First-principles data

We ran hybrid DFT (HSE06) on Ag3Sb (Pmmn) (under biaxial strain of +0.75% in the (010) plane) and found that its density of states within about 0.2 eV of the Fermi level is 0.140 states/eV per atom, its energy relative to the unstrained cell is 0.788 meV/atom and its mean in-plane stress, positive in tension is 0.753 GPa.

We ran DFT (PBEsol) on AgSrBa2 (P4mm) (same cell size and shape as Ba2SrZn) and found that its density of states within about 0.2 eV of the Fermi level is 1.004 states/eV per atom, its mean Fermi velocity is 3.044 10⁵ m/s, its Drude plasma energy (mean over directions) is 2.578 eV, its Drude plasma energy (in the basal plane) is 2.577 eV, its Drude plasma energy (along c) is 2.579 eV and its resistivity times mean free path, ρλ (mean over directions) is 27.17 10⁻¹⁶ Ω m².

We ran HISS on ScY2MgP (P4/mmm) and found that its density of states within about 0.2 eV of the Fermi level is 0.667 states/eV per atom, its shear modulus (Hill average) is 44.67 GPa, its Young's modulus (Hill average) is 108.3 GPa, its elastic constant C11 is 152.3 GPa, its elastic constant C12 is 12.57 GPa and its elastic constant C13 is 21.82 GPa.

We ran hybrid DFT (HSE06) on Ni4PtMn (Cmmm) (ε_[100] = -1.5%, uniaxial) and found that its density of states within about 0.2 eV of the Fermi level is 0.286 states/eV per atom, its spin polarisation near the Fermi level is -24.73 %, its largest spin moment on one atom is 4.160 μB, its energy relative to the unstrained cell is 1.032 meV/atom and its uniaxial stress, positive in tension is -1.712 GPa.